Calculated properties

Formula; Case; Method; Quantum tunnelling correction factor at 100 °C from the Eckart model for the highest transition state; Quantum tunnelling correction factor at 200 °C from the Eckart model for the highest transition state; Quantum tunnelling correction factor at 300 °C from the Eckart model for the highest transition state; Quantum tunnelling correction factor at 400 °C from the Eckart model for the highest transition state
the gas-phase protolysis Ir(EtCp)(CO)2 + HCl → IrCl(CO)2 + EtCpH; EtCpH: 1-ethylcyclopentadiene; ωB97M-V//ωB97X-D3(BJ); 1.9; 1.5; 1.3; 1.2
gas-phase proton-transfer reaction SiHI2N(CH3)2 + HI → SiI3N(CH3)2 + H2; -; ωB97M-V//ωB97X-D3(BJ); 1.4; 1.2; 1.1; 1.1
the gas-phase protolysis SiF4 + (CH3)3CNH2 → SiF3NHC(CH3)3 + HF; -; ωB97M-V//ωB97X-D3(BJ); 1.4; 1.2; 1.1; 1.1